Computed values

Ag2DySe4Tm (Cmm2) by DFT (r2SCAN) -> c-axis hole effective mass 0.57 mₑ, hole effective mass along the a axis 0.58 mₑ, hole effective mass along b 0.58 mₑ
K2GeP2 (Ibam) by r2SCAN+rVV10 -> c-axis hole effective mass 0.59 mₑ, hole effective mass along b 2.3 mₑ, hole effective mass along the a axis 8.1 mₑ
LiRbTe3Th (Cmcm) by r2SCAN+rVV10 -> hole effective mass along b 0.92 mₑ, hole effective mass along the a axis 1.9 mₑ, c-axis hole effective mass 2.9 mₑ
C18H16O5 (P-1) by r2SCAN+rVV10 -> hole mass along an axis tilted 3° from [11−1] 3.0 mₑ, hole mass along an axis tilted 15° from [1−1−1] 44 mₑ
BaLa4O15Ti4 (P3c1) by DFT (r2SCAN) -> effective mass of holes in the a–b plane 5.9 mₑ, c-axis hole effective mass 8.0 mₑ
La2S5U (Pnma) by DFT (r2SCAN) -> hole effective mass along b 1.4 mₑ, c-axis hole effective mass 5.0 mₑ, hole effective mass along the a axis 9.8 mₑ
CuK2O6Se2 (C2/m) by DFT (r2SCAN) -> effective hole mass along a direction 6° from the a axis 3.0 mₑ, hole effective mass along b 6.6 mₑ, valence-band hole effective mass at an angle of 6° to the reciprocal axis c* 16 mₑ
ZnGa2Se3S (P1) by DFT (r2SCAN) -> hole mass along an axis tilted 11° from [011] 0.53 mₑ, hole mass along an axis tilted 10° from [110] 0.67 mₑ, hole mass along an axis tilted 15° from [101] 2.6 mₑ
FHfN (P21/c) by DFT (r2SCAN) -> c-axis hole effective mass 0.47 mₑ, hole effective mass along b 0.75 mₑ
(NH4)2FeCl5·H2O (Pnma) by r2SCAN+U+rVV10 -> c-axis hole effective mass 0.73 mₑ
ClPrTe (P4/nmm) by r2SCAN+rVV10 -> effective mass of holes in the a–b plane 0.30 mₑ, c-axis hole effective mass 2.4 mₑ
BaC2CdO6 (R-3) by DFT (r2SCAN) -> effective mass of holes in the a–b plane 3.6 mₑ, c-axis hole effective mass 6.2 mₑ
Ag2MgS4Sn (I-4) by DFT (r2SCAN) -> effective mass of holes in the a–b plane 1.6 mₑ, c-axis hole effective mass 0.82 mₑ
ilmenite-type magnesium metastannate (R-3) by DFT (r2SCAN) -> effective mass of holes in the a–b plane 2.5 mₑ, c-axis hole effective mass 3.3 mₑ
O7Ti2Tl2 (C2/m) by DFT (r2SCAN) -> hole mass along an axis tilted 3° from [10−1] 0.77 mₑ, hole effective mass along b 3.7 mₑ, hole mass along an axis tilted 10° from [101] 7.6 mₑ
CdV2O6 (cadmium metavanadate) (C2/m) by DFT (r2SCAN) -> hole mass along an axis tilted 5° from [10−1] 3.3 mₑ, hole effective mass along b 4.2 mₑ, hole mass along an axis tilted 24° from [101] 6.6 mₑ